First-principles data

optB88-vdW gives the (112̄0) face of RbLaSe₂ in R3̄m, No. 166 (t_film = 4.4 Å) (remark: doubtful: it includes the strain energy of another functional's geometry) a surface energy of 0.59 J/m2.
DFT-PBEsol gives the (001) face of BaPt₄Si₄ in I4/m, No. 87 (t_film = 6.9 Å) a density of states within about 0.2 eV of the Fermi level of 0.427 states/eV per atom.
MACE-MPA-0 (machine-learned potential) gives the (100) surface of Ca3Pt2Au in Cmmm (9.8 Å film) a surface energy of 0.62 J/m2.
DFT-r2SCAN gives IrCo4Al5 in P4/mmm a formation energy of -0.64 eV/atom.